Calculations on the Zn-Zn pair (Zn(In)–Zn(In)) in bixbyite indium(III) oxide (charge -1, spin 1/2, on the In site with 6 O at a mean 2.18 Å and the In site with 6 O at a mean 2.19 Å, about C1 symmetry, nucleus: Zn with 5 O at 2.05 to 2.16 Å, part of the defect, 2.58 Å from the atom with the most spin) with PBEsol on HSE06 geometries (remark: this charge is never the stable one; the isotropic part lacks core polarization) yield an isotropic ⁶⁷Zn hyperfine coupling a of -11.1 MHz and an axial ⁶⁷Zn hyperfine coupling b (A∥ = a + 2b) of 2.39 MHz. With HSE06, we obtain for the Cl-C pair (Cl(C)–C(Si)) in 4H-silicon carbide (ground-state configuration in each charge state) (remark: its two charges lie on unlike sites or axes; not checked against measurements) a transition level above the valence band top at a hydrostatic volume change of -1.5% (+3/+2) of 0.900 eV, a transition level above the valence band top at a hydrostatic volume change of +1.5% (+3/+2) of 0.891 eV, a transition level above the valence band top at -2% biaxial strain in the (001) plane (+3/+2) of 0.835 eV, a transition level above the valence band top at +2% biaxial strain in the (001) plane (+3/+2) of 0.783 eV, a transition level above the valence band top at -1% strain under uniaxial stress along [100] in the most favourable orientation (+3/+2) of 0.817 eV and a transition level above the valence band top at +1% strain under uniaxial stress along [100] in the most favourable orientation (+3/+2) of 0.848 eV.